Simulation summary

formula	case	method	remark	result
amorphous SiO2 surface with an OH density of 4.1 nm⁻²	reaction O-H* + Ru(cymene)(chd) → O-Ru(cymene)(chd·H)* (Ru(cymene)(chd) = (1,3-cyclohexadiene)(p-cymene)ruthenium) at a full inhibitor layer of (dimethylamino)trimethylsilane (bound by SiMe3(NMe2) + H* → SiC3H9* + C2H7N; 2.8 per nm²), less one molecule per cell,, 1.45 nm² supercell	r2SCAN+rVV10	not checked against measurements; an unconfirmed saddle; one patch of a glass that a learned potential made; the slab has a lower form	ΔE‡ relative to the separated reactants 0.31 eV; transition-state energy relative to the adsorbed state 1.21 eV; shift of the transition-state energy by the inhibitor, inhibited less uninhibited surface, each at its best site 0.94 eV
amorphous Al2O3 surface with an OH density of 7.2 nm⁻²	reaction O-H* + MoCp2H2 → O-MoH2(C5H5)* + CpH (MoCp2H2 = bis(cyclopentadienyl)dihydridomolybdenum) at a full inhibitor layer of bis(dimethylamino)dimethylsilane (bound by SiMe2(NMe2)2 + H* → SiC4H12N* + C2H7N; 1.8 per nm²), 1.11 nm² supercell	r2SCAN+rVV10	not checked against measurements; one patch of a glass that a learned potential made; the slab has a lower form	ΔE‡ relative to the separated reactants 1.98 eV; transition-state energy relative to the adsorbed state 2.57 eV; shift of the transition-state energy by the inhibitor, inhibited less uninhibited surface, each at its best site 1.37 eV; energy of the adsorbed products relative to the separated reactants 1.16 eV; ΔE, separated reactants → separated products 1.41 eV
pristine Ru(0001)	reaction Ru(tmm)(CO)3 → C7H5O3Ru* + H* (by C-H scission; Ru(tmm)(CO)3 = tricarbonyl(trimethylenemethane)ruthenium) at a full inhibitor layer of iodoethane (bound by EtI → C2H4* + I* + ½ H2; 2.5 per nm²), 1.57 nm² supercell	optB88-vdW//r2SCAN+rVV10	not checked against measurements; an unconfirmed saddle	ΔE‡ relative to the separated reactants 0.75 eV; transition-state energy relative to the adsorbed state 1.47 eV; shift of the transition-state energy by the inhibitor, inhibited less uninhibited surface, each at its best site 3.48 eV
pristine W(110)	reaction MoO2Cl2 → MoO2Cl* + Cl* at a full inhibitor layer of butylphosphonic acid (bound by BuPO3H2 → PC4H10O3* + ½ H2; 5.4 per nm²), less one molecule per cell,, 1.48 nm² supercell	optB88-vdW//r2SCAN+rVV10	not checked against measurements; the inhibitors move aside, over an unknown barrier; the reference layer relaxed to a lower form; the top may be a constrained point on the way into the layer	ΔE‡ relative to the separated reactants -0.54 eV
amorphous Si3N4 with 4.3 F and 4.3 NH per nm²	reaction N-H* + HfCp(NMe2)3 → N-Hf(C5H5)(NMe2)2* + HNMe2 (HfCp(NMe2)3 = (cyclopentadienyl)tris(dimethylamido)hafnium), 1.16 nm² cell	r2SCAN+rVV10	this method missed its lab check on barriers; crowded by its periodic images; its edge-sharing tetrahedra may be unusually reactive; one patch of a glass that a learned potential made; other bonds change too; the slab has a lower form	ΔE‡ relative to the separated reactants -0.45 eV